DFT results

Q: What does PBEsol on rescaled r²SCAN geometries give for migration of the N interstitial in intermetallic Ru2Al3 (I4/mmm) (remark: not checked against measurements; reaching this path from the most stable site may cost more)?
A: The diffusion barrier in the (001) plane without zero-point correction is 1.24 eV and the migration energy Em within the (001) plane including r2SCAN ZPE is 1.21 eV.

Task: estimate the RPBE on rescaled r²SCAN geometries result for migration of the H interstitial in tungsten semicarbide (W2C) (P-31m) (remark: not checked against measurements; reaching this path from the most stable site may cost more).
Answer: diffusion barrier in the (001) plane without zero-point correction 0.34 eV and migration energy Em within the (001) plane including r2SCAN ZPE 0.43 eV

Task: estimate the r2SCAN result for O migration by the interstitial mechanism in Ti2AlC (P63/mmc) (remark: not checked against measurements; reaching this path from the most stable site may cost more).
Answer: diffusion barrier in the (001) plane without zero-point correction 1.43 eV and ZPE-corrected diffusion barrier in the (001) plane 1.42 eV

Q: What does r2SCAN give for migration of the C interstitial in titanium (Ti) (P6_3/mmc) (remark: this method missed its lab check on diffusivities)?
A: The diffusion barrier in the (001) plane without zero-point correction is 1.98 eV and the ZPE-corrected diffusion barrier in the (001) plane is 1.95 eV.